## bare TiN(100) surface relative to an amorphous Si3N4 surface with NH2 and NH densities of 4.3 and 4.3 nm⁻², initial uptake of RuO4 after the inhibitor pyridine (100 Pa; a layer with a one-molecule gap in each cell wherever it stays), precursor at 10 Pa
transition-state theory on optB88-vdW//r2SCAN+rVV10 (no better than guessing on published processes) results
remark: r2SCAN+rVV10 missed its lab check on sticking probabilities; first steps on ideal surfaces, not a film's selectivity; one patch of a glass that a learned potential made; the limits are for a further step that takes 1 s or no time; the slab has a lower form; this approach missed its lab check on selectivity; uptake on TiN(100) may be too high
lower limit of log10 of the uptake rate on TiN(100) over that on Si3N4 (350 °C): 6.7
upper limit of log10 of the uptake rate on TiN(100) over that on Si3N4 (350 °C): 8.4